ordered CdTe0.5S0.5 (P4/mmm)
functional: DFT-PBE
C13: 34.76 GPa
C33: 99.33 GPa
C44: 23.43 GPa
polycrystalline Poisson's ratio ν (Hill average): 0.297
isotropic aggregate V_P: 3.799 km s⁻¹
polycrystalline transverse sound velocity: 2.041 km s⁻¹

NbAl2 (P6/mmm)
functional: DFT-PBEsol
C13: 81.50 GPa
C33: 290.4 GPa
C44: 90.36 GPa
direction-averaged ω_p: 4.753 eV
intraband plasma frequency ω_p (E ∥ ab): 4.628 eV
intraband plasma frequency ω_p (E ∥ c): 4.996 eV

ordered AlP0.75As0.25 (I-42m)
functional: DFT (LDA)
C13: 63.43 GPa
C33: 127.9 GPa
C44: 61.94 GPa
polycrystalline Poisson's ratio ν (Hill average): 0.264
Vickers hardness H_V from an empirical formula: 7.204 GPa
isotropic aggregate V_P: 7.304 km s⁻¹

B2NP (P3m1)
functional: DFT-PBE
C13: 55.39 GPa
C33: 643.9 GPa
C44: 166.8 GPa

MoRu (P4/mmm)
functional: DFT-PBEsol
C13: 244.2 GPa
C33: 437.2 GPa
C44: 162.6 GPa
polycrystalline Poisson's ratio ν (Hill average): 0.309
isotropic aggregate V_P: 6.518 km s⁻¹
polycrystalline transverse sound velocity: 3.426 km s⁻¹

bct In
functional: PBE+D3(BJ)
C13: 39.46 GPa
C33: 46.18 GPa
C44: 12.89 GPa
polycrystalline Poisson's ratio ν (Hill average): 0.448
isotropic aggregate V_P: 2.553 km s⁻¹
polycrystalline transverse sound velocity: 0.781 km s⁻¹
measured: C13 41.2 GPa (tetragonal, single crystal), C33 45.15 GPa (bct, single crystal, 300 K), C44 6.55 GPa (single crystal, 293 K), Poisson's ratio 0.441 (body-centered tetragonal, 293 K), longitudinal speed of sound 2.56 km/s (polycrystal, 293 K), transverse speed of sound 0.71 km/s (A6 (tetragonal))

Zr2CB (P4/mmm), on the lattice of Zr2CN
functional: DFT-r2SCAN
C13: 128.8 GPa
C33: 577.3 GPa
C44: 120.2 GPa
polycrystalline Poisson's ratio ν (Hill average): 0.267
isotropic aggregate V_P: 8.430 km s⁻¹
polycrystalline transverse sound velocity: 4.755 km s⁻¹

SrHfS3 (P3m1)
functional: DFT-PBEsol
C13: 50.38 GPa
C33: 76.02 GPa
C44: 40.30 GPa

SnSe (P4_2/mmc)
functional: DFT-r2SCAN
C13: 29.51 GPa
C33: 135.1 GPa
C44: 4.00 GPa
polycrystalline Poisson's ratio ν (Hill average): 0.405
isotropic aggregate V_P: 2.841 km s⁻¹
polycrystalline transverse sound velocity: 1.135 km s⁻¹
measured: SnSe (Pnma): transverse speed of sound 1.25 km/s (ultrasonic pulse echo); SnSe (α, Pnma): Poisson's ratio 0.22, longitudinal speed of sound 2717 m/s

InAlO3 (R-3c)
functional: DFT-PBE
C13: 83.63 GPa
C33: 284.3 GPa
C44: 83.85 GPa
polycrystalline Poisson's ratio ν (Hill average): 0.324
isotropic aggregate V_P: 6.718 km s⁻¹
polycrystalline transverse sound velocity: 3.425 km s⁻¹

PbCaF4 (R-3m)
functional: DFT-PBEsol
C13: 64.16 GPa
C33: 121.6 GPa
C44: 36.55 GPa
polycrystalline Poisson's ratio ν (Hill average): 0.342
isotropic aggregate V_P: 4.472 km s⁻¹
polycrystalline transverse sound velocity: 2.189 km s⁻¹

TaRhCo2 (P4/mmm)
functional: DFT-PBE
C13: 182.5 GPa
C33: 368.5 GPa
C44: 178.0 GPa